Ga3AlP2As2 (Cm), (010) surface, 8.0 Å film
functional: MS2
CBM depth below vacuum: 4.09 eV

PbSi5C6 (P31m), (10-10) face, 4.8 Å film
functional: HSE06@PBE
CBM depth below vacuum: 5.03 eV

Sn2CGe (R3m), (11-20) face, 5.9 Å film
functional: LDA
CBM depth below vacuum: 4.31 eV

LaTaO4 (lanthanum tantalate) (C2/m), (110) face, 7.7 Å film
functional: GGA-PBEsol
CBM depth below vacuum: 1.96 eV

BiSb3Se4Te2, 2D form
functional: r²SCAN
CBM depth below vacuum: 4.71 eV

AlBN2 (Cm), (010) face, 8.1 Å film
functional: HSE06@PBE
CBM depth below vacuum: 2.37 eV

SiC (P-6m2), sheet, 2 layers
functional: r2SCAN+rVV10
remark: doubtful
CBM depth below vacuum: 2.64 eV
measured: SiC (phase not stated): electron affinity = 4 eV

LiOH (lithium hydroxide), V_O^0 in a sheet, 24-atom cell
functional: HSE06@PBE
remark: doubtful
CBM depth below vacuum: 1.39 eV

SnGe2STe2 (Cm), (010) surface, 6.3 Å film
functional: GGA-PBE
CBM depth below vacuum: 4.20 eV

LiInO2 (I41/amd), (001) surface, 7.1 Å film
functional: PBE+D3(BJ)
CBM depth below vacuum: 4.42 eV

ordered Ge0.25Si0.75 (P2_1/m), (010) face, 7.8 Å film, hydrogen-capped
functional: TPSS
CBM depth below vacuum: 3.15 eV

zinc-blende BP (F-43m), (110) surface, 20.8 Å film
functional: rev-vdW-DF2
CBM depth below vacuum: 5.28 eV